We ran r²SCAN on TiMoB4 [P6/mmm] and found that its volume is 8.6 Å³/atom.
When RbLi3TiS4 [P2] is calculated with r²SCANh, the formation energy is -1.56 eV/atom.
We ran r²SCAN+rVV10 on Ba1 Sn1 Te4 Tl4 [#166] and found that its shear modulus is 12.3 GPa and its Young's modulus is 31.6 GPa.
When Cl2 In2 O5 Ra3 [#139] is calculated with r²SCAN+rVV10, the density is 7.48 g/cm³, the energy above competing phases is -12 meV/atom and the cohesive energy is 4.78 eV/atom.